DFT results

Within r2SCAN meta-GGA, the Ba 3d core level of Ba3W2O9 (R-3c) (reference: barium, in space group 229) is found to have a binding energy from the valence band top of 778.37 eV, a binding energy shift of -2.13 eV, an initial state part of the shift of -4.16 eV and a screening part of the shift of 2.03 eV.

Within r2SCAN meta-GGA, Bi12O20Sn (I23) (remark: signs depend on the cell's orientation) is found to have an ions' part of the Pockels coefficient (r41) of 2.15 pm/V.

Cl2CsKO8 (R-3m) was studied in r2SCAN meta-GGA, where its vibrational free energy (50 K) equals 80 meV/atom, its vibrational free energy (100 K) equals 75 meV/atom, its vibrational free energy (200 K) equals 58 meV/atom, its vibrational free energy (298 K) equals 33 meV/atom, its vibrational free energy (600 K) equals -76 meV/atom and its vibrational free energy (1000 K) equals -271 meV/atom.

Within r2SCAN meta-GGA, AlBa2Cu2F12 (P-1) (T = 300 K) is found to have a median free path (heat carriers) of 14 nm, a median speed (heat carriers) of 2.3 km/s and a median lifetime (heat carriers) of 5.4 ps.